Task: estimate the RPBE on rescaled r²SCAN geometries result for the interstitial-substitutional H-S pair (S on the Ru site) in Ru (ruthenium metal) (space group P63/mmc, No. 194) (96-atom host supercell) (remark: not checked against measurements; only an order of magnitude, with no vibrational entropy).
Answer: log₁₀ K_pair at 100 °C (dilute-limit equilibrium ratio of pair concentration to the product of isolated-solute concentrations, all per host atom) 4.0 and log₁₀ K_pair at 400 °C (dilute-limit equilibrium ratio of pair concentration to the product of isolated-solute concentrations, all per host atom) 2.5

Q: What does RPBE on rescaled r²SCAN geometries give for the Zn_Cu–F_Cu defect pair in Cu (copper) (space group Fm-3m, No. 225) (108-atom host supercell) (remark: not checked against measurements; only an order of magnitude, with no vibrational entropy)?
A: The log₁₀ K_pair at 100 °C (dilute-limit equilibrium ratio of pair concentration to the product of isolated-solute concentrations, all per host atom) is 1.9 and the log₁₀ K_pair at 400 °C (dilute-limit equilibrium ratio of pair concentration to the product of isolated-solute concentrations, all per host atom) is 1.3.